Computed values

1. free-standing β-Ga₂O₃ (010) slab (C2/m phase) with 7 cation layers, bare slab, Miller indices for a 12.2 × 3.0 × 5.8 Å cell: one-shot HSE06 on r2SCAN+rVV10 orbitals and geometries (remark: not checked against measurements; it may have no barrier to the lower form; only metastable; the k-mesh can miss a band edge) χ (from bulk CBM, face with higher E_vac) 4.44 eV, χ (bulk CBM, lower-E_vac side) 4.25 eV
2. vacuum-separated HfO₂ (011) slab containing 7 cation planes and constructed from the non-centrosymmetric orthorhombic structure (space group Pca2_1), polar c axis, bare surfaces: one-shot HSE06 on r2SCAN+rVV10 orbitals and geometries (remark: not checked against measurements; it may have no barrier to the lower form; only metastable; the k-mesh can miss a band edge) electron affinity of the P+ face measured from the bulk E_C -0.12 eV, electron affinity from the bulk CBM at the negative polar surface 1.94 eV